Simulation summary

* amorphous InGaZnO4 (cooled at 3 K/ps), O atom (bonded to 1 In, 1 Ga and 1 Zn at 1.82 to 2.06 Å), defect-free, quenched sample 2: HSE06 on r2SCAN geometries (remark: such values missed their lab check; a learned potential made the glass) oxygen-17 quadrupolar coupling C_Q 3.87 MHz
* a-InGaZnO (In:Ga:Zn = 1:2:1), O atom (bonded to 1 In, 1 Ga and 1 Zn; 3.38 Å from the defect) at an O vacancy holding one H (charge +1; as H on metal; the missing O was bonded to 1 In, 1 Ga and 1 Zn; nearest metals Ga at 1.8 Å, In at 2.1 Å, Zn at 2.5 Å, Ga at 2.8 Å and Zn at 3.4 Å): r²SCAN (remark: such values missed their lab check; a learned potential made the glass) oxygen-17 quadrupolar coupling C_Q 4.95 MHz, asymmetry parameter η of the electric field gradient tensor 0.41